We ran the RPA on the bulk modulus (on r2SCAN's orbitals) on ZrIrSb (zirconium iridium antimonide) (F-43m) and found that its bulk modulus by the RPA is 164 GPa. We ran the RPA on the bulk modulus (on r2SCAN's orbitals) on rhombohedral BiAlO<sub>3</sub> and found that its bulk modulus by the RPA is 133 GPa. We ran the RPA on the bulk modulus (on r2SCAN's orbitals) on Zr2SnSb3 (P-4m2) and found that its bulk modulus by the RPA is 96 GPa. We ran the RPA on the bulk modulus (on r2SCAN's orbitals) on HfW<sub>4</sub>C<sub>5</sub> (hafnium tungsten carbide) (P6<sub>3</sub>/mmc) and found that its bulk modulus by the RPA is 366 GPa. When Ti<sub>3</sub>V<sub>2</sub>MoB<sub>12</sub> (titanium vanadium molybdenum boride) (P6/mmm) is calculated with the RPA on the bulk modulus (on r2SCAN's orbitals), the bulk modulus by the RPA is 269 GPa. When Ca2BiO4 (Pbam) is calculated with the RPA on the bulk modulus (on r2SCAN's orbitals), the bulk modulus by the RPA is 108 GPa. We ran the RPA on the bulk modulus (on r2SCAN's orbitals) on Zr<sub>4</sub>TaNbN<sub>6</sub> (zirconium tantalum niobium nitride) (P-62m) and found that its bulk modulus by the RPA is 240 GPa. We ran the RPA on the bulk modulus (on r2SCAN's orbitals) on Cd5SeS4 (R3m) and found that its bulk modulus by the RPA is 62 GPa. We ran the RPA on the bulk modulus (on r2SCAN's orbitals) on delta-tungsten carbide and found that its bulk modulus by the RPA is 404 GPa. In experiments on it, the bulk modulus is 384 GPa (WC type). We ran the RPA on the bulk modulus (on r2SCAN's orbitals) on Hf<sub>8</sub>C<sub>2</sub>N<sub>3</sub> (C2/m) and found that its bulk modulus by the RPA is 209 GPa. When Ta5CN4 (P-6m2) is calculated with the RPA on the bulk modulus (on r2SCAN's orbitals), the bulk modulus by the RPA is 349 GPa. When Hf<sub>4</sub>ZrC<sub>5</sub> (hafnium zirconium carbide) (I4/m) is calculated with the RPA on the bulk modulus (on r2SCAN's orbitals), the bulk modulus by the RPA is 248 GPa.